Computed values

PtSi3P2 [P1], Ga_{Si} center (site 3 of 6), substitution level 1/24 / DFT-PBEsol / ΔE_sub: 0.64 eV
ZrVCu2Ge4 [P4mm], Ga substituting for Ge (next to 4 Cu and 4 V), 1 in 16 / DFT-PBEsol / ΔE_sub: -0.02 eV
Li2ScMnSe4 [P2/m], V_{Se}^× center (next to 3 Li, 2 Mn and 1 Sc), supercell size: 32 atoms, reference: pure elements / DFT-PBEsol / formation energy: 1.66 eV
Cd2HgZnS4 [Pm] / r2SCAN+D3(BJ)-ATM / calculated largest gap near EF: 1.192 eV / calculated highest occupied to lowest unoccupied eigenvalue gap: 1.192 eV